With B2GP-PLYP-D3(BJ)//ωB97X-D3(BJ), we obtain for the gas-phase ion-pair formation e⁻ + Si(OMe)3(O2CH) → Si(OMe)2(O2CH)⁺ + OCH3⁻ + e⁻ (remark: not checked against measurements) a thermochemical threshold energy at 0 K of 9.50 eV.
Calculations on the gas-phase dissociative ionization e⁻ + MgF → Mg⁺ + F + 2 e⁻ with r2SCAN-D4//ωB97X-D3(BJ) (remark: not checked against measurements) yield a thermochemical threshold energy at 0 K of 12.09 eV.
Calculations on electron-impact ion-pair formation from gas-phase Co(SiH3) giving Co⁺ + SiH3⁻ with PBE0-D3(BJ)//ωB97X-D3(BJ) (remark: not checked against measurements) yield a thermochemical threshold energy at 0 K of 8.70 eV.
Calculations on the Cl⁻ + Y channel in DEA to gaseous YCl with ωB97M-V//ωB97X-D3(BJ) (remark: not checked against measurements; an atom's spin-orbit lowering may be too small) yield a thermochemical threshold energy at 0 K of 1.63 eV.